{"formula": "LaInS3", "sg": "Pnma", "case": "T/K = 300", "xc": "r²SCAN", "lattice thermal conductivity [W/(m K)]": 1.7, "isotopically pure lattice thermal conductivity [W/(m K)]": 1.7, "lattice thermal conductivity in 100 nm grains [W/(m K)]": 1.4, "lattice thermal diffusivity [mm²/s]": 0.99, "isochoric heat capacity [MJ/(m³ K)]": 1.74, "heat capacity weighted anharmonic linewidth percent of frequency": 3.3}